First-principles data

At the HSE06 level, a nearest-neighbor La_Zr–Ti_Zr pair in monoclinic zirconium(IV) oxide (charge -2, spin 1/2, about C1 symmetry, nucleus: Zr with 7 O at 2.05 to 2.32 Å, 3.55 Å from the atom with the most spin) (remark: hardly checked against measurements for such a metal; the isotropic part is numerically unsure by about 3 MHz; the isotropic part lacks core polarization) shows an isotropic component of the ⁹¹Zr hyperfine tensor of -4.11 MHz.
According to HSE06, C on O's site next to Sr on Hf's site in HfZrO4 in Pc (polar orthorhombic phase, Hf and Zr in alternate (001) planes, charge +1, spin 1/2, on the O site with 2 Hf and 2 Zr at a mean 2.19 Å, about C1 symmetry, nucleus: Zr with 6 O at 2.03 to 2.31 Å and 1 C at 2.28 Å, 2.28 Å from the atom with the most spin) (remark: this charge is never the stable one; the isotropic part is numerically unsure by about 3 MHz; the isotropic part lacks core polarization) has an isotropic component of the ⁹¹Zr hyperfine tensor of -22.2 MHz.